Computed values

| Formula | Method | Formation energy with respect to the atom in crystalline silicon [eV] | Migration barrier [eV] |
|---|---|---|---|
| N hopping along Si³⁺-CH2(for O)-Si³⁺ at a rough Si(001)/SiO2 interface (across 21: Si-O-Si 146°) at +5.0% strain | hybrid DFT (HSE06) | -0.173 | 0.935 |